LDA gives 1T-tin diselenide (P-3m1) (-0.75% uniaxial deformation along [1-100]) (remark: without LO-TO splitting) a highest optical phonon frequency at Γ of 247 1/cm.

GGA-PBE gives C1 Li4 O1 S6 (P31m) a heat of formation of -0.45 eV atom⁻¹.